Compound; Symmetry; Functional; Remark; Result
Ra2MgWO6; Fm-3m; r2SCAN meta-GGA; -; "E_above_hull 0.0 meV/atom; E_coh 5.87 eV/atom; ρ 8.97 g/cm3; formation energy with SOC -2.901 eV/atom"
ordered Sr0.5Ca0.5S; #129; r2SCAN+rVV10; -; "m_e* in the ab plane 0.40 m_e; effective mass of electrons along the crystallographic c axis 0.47 m_e"
I3Cl; #36; r2SCAN+rVV10; -; "c-axis hole effective mass 1.3 m_e; hole effective mass along the a axis 1.4 m_e"
Ru-W-Ga compound Ru2WGa; #123; r2SCAN meta-GGA; -; formation energy per atom -0.21 eV/atom
strontium bismuth gallium sulfide Sr2BiGaS5; #36; r2SCAN with spin–orbit coupling; -; "VB spin splitting 2 meV; spin splitting Δ_CB 52 meV; SOC-induced spin-splitting parameter α (conduction band) 0.43 eV Å"
scandium palladium aluminum germanide Sc3PdAl3Ge2; #189; r2SCAN meta-GGA; metallic, and in good metals electrons carry most of the heat; "B/G ratio 1.55; speed of longitudinal sound waves 6.41 km/s; v_t 3.78 km/s; mean sound velocity v_m 4.19 km/s; Debye temperature θ_D 480 K; minimum lattice thermal conductivity 1.2 W/m·K"
BaZnOTe; #186; r2SCAN+rVV10; -; "principal EFG component V_zz at the Ba site 18.0 ×10²¹ V/m²; EFG asymmetry parameter η at the Ba site 0.00; Ba quadrupolar coupling constant C_Q (absolute value) 102 MHz; highest ν_NQR(Ba) 51.2 MHz; principal EFG component V_zz at the Zn site -7.54 ×10²¹ V/m²; EFG asymmetry parameter η at the Zn site 0.00"
yttrium indium silicide Y2InSi2; #127; r2SCAN meta-GGA; -; avg. Im ε_inter for λ from 800 to 2500 nm 27
rubidium neptunium plutonium selenide Rb2NpPu2Se6; #12; r2SCAN+rVV10; -; "m*_DOS (electrons) 9.1 m_e; CB effective density of states at 300 K 6.9e+20 per cm³; energy offset of the next same-spin conduction band 0.00 eV; energy distance to the bottom of the conduction band of opposite spin 0.95 eV; m_h 18 m_e; valence band DOS mass 12 m_e"
Hf-Nb-Ru compound Hf2Nb3Ru; #194; r2SCAN meta-GGA; -; "elastic constant C11 252 GPa; elastic constant C12 116 GPa; elastic constant C13 135 GPa; elastic constant C33 287 GPa; elastic constant C44 62.1 GPa"
ordered K0.5Na0.5InBr4; #119; r2SCAN+rVV10; -; "hole effective mass m_h* in the (001) plane 6.7 m_e; c-axis hole effective mass 2.1 m_e"
zirconium titanium silver carbide Zr2TiAgC; #123; r2SCAN meta-GGA; -; "shear modulus μ 95.9 GPa; tensile modulus 237 GPa; Poisson's ratio ν 0.23; ρ 6.72 g/cm3; bulk modulus B 149 GPa; universal anisotropy factor A_U 0.27"
CeMn2Ge2; I4/mmm; r2SCAN meta-GGA; -; "Ge 4s PDOS per atom integrated over occupied states 1.4; centre of gravity of the occupied Ge 4s states with respect to the Fermi energy -9.01 eV; Ge 4p PDOS per atom integrated over occupied states 3.2; centre of gravity of the occupied Ge 4p states with respect to the Fermi energy -2.92 eV"
Ba4SrGa5Sn; P-6m2; r2SCAN meta-GGA; -; "mean atoms-in-molecules (AIM) charge on Ba 1.09 e; mean atoms-in-molecules (AIM) charge on Sr 1.30 e; mean atoms-in-molecules (AIM) charge on Ga -0.68 e; mean atoms-in-molecules (AIM) charge on Sn -2.28 e"
Mg5Pd4In4; I4/m; r2SCAN meta-GGA; -; "interband ε_2 at 3 eV 7.9; interband ε_2 at 5 eV 3.9"
C2HK5N4; P4/ncc; r2SCAN with spin–orbit coupling; -; "VB spin splitting 0.00 meV; valence-band spin-splitting strength α_v 0.00 eV Å; spin splitting Δ_CB 0.00 meV; SOC-induced spin-splitting parameter α (conduction band) 0.00 eV Å"
chromium vanadium molybdenum oxide CrVMoO7; #2; r2SCAN+U; -; "shear modulus μ 30.4 GPa; tensile modulus 81.6 GPa; Poisson's ratio ν 0.34; ρ 3.70 g/cm3; bulk modulus B 80.0 GPa; universal anisotropy factor A_U 1.7"
AgPS3; #12; r2SCAN meta-GGA; -; "E_above_hull 6 meV/atom; E_coh 3.26 eV/atom; ρ 3.51 g/cm3"
Sr-Y-Sn compound Sr2Y3Sn4; #14; r2SCAN meta-GGA; -; Fermi-level density of states 0.24 per eV per atom
C10H6Ag2N10O6; #15; r2SCAN+rVV10; -; "electron effective mass along b 3.2 m_e; electron effective mass along a 18 m_e"
Ti2FeNi; Fm-3m; r2SCAN meta-GGA; -; "absorption cross section per unit volume of a small sphere in water from 400 to 700 nm 11 μm²/μm³; absorption cross section per unit volume of a small sphere in water from 700 to 1350 nm 5.7 μm²/μm³"
calcium bismuth rhodium oxide Ca2BiRhO6; #14; r2SCAN meta-GGA; -; "electron effective mass along b 2.6 m_e; electron effective mass at 3° from the a axis 3.2 m_e; m_e* at 3° from the ab-plane normal 4.8 m_e"
Sc-Hf-Ni compound ScHfNi10; #47; r2SCAN meta-GGA; -; "Bader volume averaged over Sc sites 10.7 Å^3; Bader volume averaged over Hf sites 13.5 Å^3; Bader volume averaged over Ni sites 12.5 Å^3"
Mg-Zr compound MgZr; #59; r2SCAN meta-GGA; -; ρλ along the worst axis 46.3 ×10⁻¹⁶ Ω m²